Computed values

| crystal | symmetry | case | theory | remark | result |
|---|---|---|---|---|---|
| Rh | Fm-3m | interstitial F | RPBE + defect scattering theory | - | residual resistivity in the dilute limit 4.16 μΩ cm per at.% |
| Mo₃Al | No. 223 | Co substituting for Mo | r2SCAN + defect scattering theory | not checked against measurements; it's magnetic in only some functionals | residual resistivity in the dilute limit 36.6 μΩ cm per at.% |
| Ru (ruthenium) | No. 194 | substitutional Y dopant | PBEsol + defect scattering theory | - | residual resistivity in the dilute limit (averaged over directions) 6.86 μΩ cm per at.% |
| Al₂Lu | No. 227 | off-center C_Al | RPBE + defect scattering theory | not checked against measurements | residual resistivity in the dilute limit 24.0 μΩ cm per at.% |
| PtSi (platinum silicide) | No. 62 | B interstitial | RPBE + defect scattering theory | not checked against measurements; the crystal distorts easily, so it may depend on the cell; a host atom left its site as it relaxed; another form has nearly the same energy | residual resistivity in the dilute limit (averaged over directions) 39.2 μΩ cm per at.% |
| TaSi₂ (tantalum disilicide) | No. 180 | Ti substituting for Si | RPBE + defect scattering theory | not checked against measurements | residual resistivity in the dilute limit (averaged over directions) 42.9 μΩ cm per at.% |
| Zr₂Si (dizirconium silicide) | No. 140 | Cl substituting for Si | RPBE + defect scattering theory | not checked against measurements | residual resistivity in the dilute limit (averaged over directions) 11.6 μΩ cm per at.% |
| Al₃Zr (zirconium trialuminide) | No. 139 | Ni substituting for Al, the 4e Al site, D023 structure | PBEsol + defect scattering theory | not checked against measurements | residual resistivity in the dilute limit (averaged over directions) 15.1 μΩ cm per at.% |
| Al₆Re | No. 63 | Re on the Al site, the 8e Al site | r2SCAN + defect scattering theory | not checked against measurements; only the initial slope, as a whole at.% may add far less | residual resistivity in the dilute limit (averaged over directions) 98.3 μΩ cm per at.%; residual resistivity in the dilute limit (along a) 160 μΩ cm per at.%; residual resistivity in the dilute limit (along b) 72.7 μΩ cm per at.%; residual resistivity in the dilute limit (along c) 62.4 μΩ cm per at.% |
| Cu (copper) | No. 225 | substitutional Al dopant | r2SCAN + defect scattering theory | - | residual resistivity in the dilute limit 1.15 μΩ cm per at.% |
| NiSi (nickel monosilicide) | No. 62 | O interstitial | PBEsol + defect scattering theory | not checked against measurements | residual resistivity in the dilute limit (averaged over directions) 19.3 μΩ cm per at.% |
| LaSi₂ (lanthanum disilicide) | No. 141 | N interstitial | r2SCAN + defect scattering theory | not checked against measurements; another form has nearly the same energy | residual resistivity in the dilute limit (averaged over directions) 17.8 μΩ cm per at.%; residual resistivity in the dilute limit (along a) 16.3 μΩ cm per at.%; residual resistivity in the dilute limit (along c) 20.8 μΩ cm per at.% |